Q: What does hybrid DFT (HSE06) give for Cd2AuAg7Sb (Cm, No. 8) (lattice parameters set to Ag7AuGa2Sb values)?
A: The DOS near EF (about ±0.4 eV) is 0.223 states/eV per atom.

Q: What does DFT (PBEsol) give for InCuSbO4 (Imma, No. 74)?
A: The DOS near EF (about ±0.4 eV) is 0.311 states/eV per atom.

Q: What does TASK give for Sn3CGe2 (P-4m2, No. 115) (uniaxial strain ∥ [001]: +1.5%)?
A: The DOS near EF (about ±0.4 eV) is 0.094 states/eV per atom.

Task: estimate the DFT (r2SCAN) result for GaZnPdIr2FeTi2 (I2_12_12_1, No. 24) (uniaxial strain ∥ [100]: -1.2%).
Answer: DOS near EF (about ±0.4 eV) 0.374 states/eV per atom, degree of spin polarisation around EF -9.92 %, highest spin magnetic moment among all atomic sites 1.360 μB, strain energy per atom 1.289 meV/atom and stress along the uniaxial loading direction (positive for tension) -2.550 GPa

Q: What does DFT (r2SCAN) give for In3MgCa3Sr (R3m, No. 160) (R3m ordering, 25% unlike pairs)?
A: The DOS near EF (about ±0.4 eV) is 0.492 states/eV per atom and the relative energy taking the R3m atomic ordering with 50% unlike-species pairs as zero is 5.216 meV/atom.

Task: estimate the DFT (r2SCAN) result for Pd2Cr (P2_1/m, No. 11) ((001) biaxial strain, ε = -1.2%).
Answer: DOS near EF (about ±0.4 eV) 0.955 states/eV per atom and highest spin magnetic moment among all atomic sites 3.373 μB

Q: What does rVV10 give for AgSb2Br12 (P-1) (+2.4% biaxial strain in the (001) plane)?
A: The DOS near EF (about ±0.4 eV) is 0.602 states/eV per atom, the strain energy per atom is 2.102 meV/atom and the mean in-plane stress (negative in compression) is 0.488 GPa.

Q: What does WC give for VNb15 (Cmmm, No. 65)?
A: The DOS near EF (about ±0.4 eV) is 1.437 states/eV per atom.

Q: What does DFT (PBEsol) give for Sn4Ni8CaSr (I422, No. 97) ((110) biaxial strain, ε = +1.6%)?
A: The DOS near EF (about ±0.4 eV) is 0.721 states/eV per atom, the strain energy per atom is 3.242 meV/atom and the mean in-plane stress (negative in compression) is 2.046 GPa.

Task: estimate the DFT (PBEsol) result for Cr2FeCo9N3 (P-3m1).
Answer: DOS near EF (about ±0.4 eV) 1.004 states/eV per atom, degree of spin polarisation around EF 13.51 % and highest spin magnetic moment among all atomic sites 3.080 μB

Q: What does DFT (PBEsol) give for CuAgPdO4 (Imma, No. 74) (biaxially strained by +1% in the (001) plane, cell otherwise fixed)?
A: The DOS near EF (about ±0.4 eV) is 0.494 states/eV per atom, the strain energy per atom is 1.753 meV/atom and the mean in-plane stress (negative in compression) is 2.803 GPa.

Q: What does rSCAN give for Co4WTa (P-3m1, No. 164)?
A: The DOS near EF (about ±0.4 eV) is 1.413 states/eV per atom.

Task: estimate the mBEEF result for BiNi2SbO8 (Imm2, No. 44).
Answer: DOS near EF (about ±0.4 eV) 0.107 states/eV per atom, degree of spin polarisation around EF 96.12 % and highest spin magnetic moment among all atomic sites 1.059 μB

Q: What does HSE12s give for Ni5In2 (Cccm) (+3% biaxial strain in the (001) plane)?
A: The DOS near EF (about ±0.4 eV) is 0.481 states/eV per atom, the strain energy per atom is 17.08 meV/atom and the mean in-plane stress (negative in compression) is 6.539 GPa.

Task: estimate the HSE03 result for Al3PtIrMo3 (P3, No. 143) (P3 ordering, 58% unlike pairs).
Answer: DOS near EF (about ±0.4 eV) 0.623 states/eV per atom

Task: estimate the DFT (r2SCAN) result for Cr4Ge2CN (P-3m1, No. 164) (alternating spin-up and spin-down (11-20) planes).
Answer: DOS near EF (about ±0.4 eV) 0.578 states/eV per atom, highest spin magnetic moment among all atomic sites 2.702 μB and total energy with respect to the ferromagnetically initialized calculation -66.30 meV per Cr atom

Task: estimate the HISS+SOC result for Ga2Ni3Sc (P6_3/mmc, No. 194).
Answer: DOS near EF (about ±0.4 eV) 0.316 states/eV per atom

Q: What does rev-vdW-DF2 give for MoW2NbSe8 (Imm2, No. 44)?
A: The DOS near EF (about ±0.4 eV) is 0.360 states/eV per atom.

Task: estimate the SG4 result for SnZnAu2Sr (C2, No. 5).
Answer: DOS near EF (about ±0.4 eV) 0.442 states/eV per atom

Q: What does optB88-vdW give for Sn2AuPd3Sb6 (R-3, No. 148)?
A: The DOS near EF (about ±0.4 eV) is 0.460 states/eV per atom.

Task: estimate the hybrid DFT (HSE06) result for Sn3In3Cu4Sb2 (R3m, No. 160) (lattice parameters set to Au4In3Sn3Sb2 values).
Answer: DOS near EF (about ±0.4 eV) 0.400 states/eV per atom

Task: estimate the HSE12 result for SnAlFe14 (Cmmm, No. 65).
Answer: DOS near EF (about ±0.4 eV) 0.256 states/eV per atom, degree of spin polarisation around EF -25.42 % and highest spin magnetic moment among all atomic sites 3.131 μB

Q: What does r2SCAN+rVV10 give for Ga2Co4FeMn (R-3m, No. 166) (R-3m ordering, 50% unlike pairs)?
A: The DOS near EF (about ±0.4 eV) is 0.595 states/eV per atom, the degree of spin polarisation around EF is -15.84 % and the highest spin magnetic moment among all atomic sites is 3.315 μB.

Task: estimate the GFN1-xTB (tight binding) result for NbSe2 (P6_3/mmc, No. 194) (uniaxial strain ∥ [1-100]: -1.5%).
Answer: DOS near EF (about ±0.4 eV) 0.992 states/eV per atom, strain energy per atom 0.705 meV/atom and stress along the uniaxial loading direction (positive for tension) -0.956 GPa

Task: estimate the DFT (LDA) result for AgSr8N4 (R-3m, No. 166).
Answer: DOS near EF (about ±0.4 eV) 0.271 states/eV per atom

Q: What does DFT (PBEsol) give for LiKSeO4 (Imm2, No. 44) (ordered, space group Imm2) (remark: doubtful: a missing or small moment may come from starting with too little spin, or none)?
A: The DOS near EF (about ±0.4 eV) is 0.296 states/eV per atom and the relative energy vs. F-43m ordering is 220.7 meV/atom.

Q: What does GAM give for In2PdNi (Pmm2, No. 25) ((001) biaxial strain, ε = -1%)?
A: The DOS near EF (about ±0.4 eV) is 0.428 states/eV per atom, the strain energy per atom is 2.538 meV/atom and the mean in-plane stress (negative in compression) is -2.241 GPa.

Task: estimate the rev-vdW-DF2 result for Te (Pnnm, No. 58).
Answer: DOS near EF (about ±0.4 eV) 0.321 states/eV per atom

Q: What does DFT (PBEsol) give for Zr8NiRuGa2 (P422) (remark: doubtful: the average over energy may be far from the value at the Fermi level itself, and can even change the other way)?
A: The DOS near EF (about ±0.4 eV) is 1.199 states/eV per atom.

Task: estimate the DFT (r2SCAN) result for Ir4Fe11Mn (Pm-3m, No. 221) ((001) biaxial strain, ε = +1.6%).
Answer: DOS near EF (about ±0.4 eV) 0.579 states/eV per atom, degree of spin polarisation around EF -40.65 %, highest spin magnetic moment among all atomic sites 3.578 μB, strain energy per atom 5.045 meV/atom and mean in-plane stress (negative in compression) 3.883 GPa

Task: estimate the rev-vdW-DF2 result for VW3S2Se4Te2 (P3m1, No. 156).
Answer: DOS near EF (about ±0.4 eV) 0.238 states/eV per atom, degree of spin polarisation around EF -12.73 % and highest spin magnetic moment among all atomic sites 0.808 μB

Q: What does r2SCAN+D3(BJ) give for C12H4Sb2Se2 (P-1, No. 2)?
A: The DOS near EF (about ±0.4 eV) is 0.111 states/eV per atom.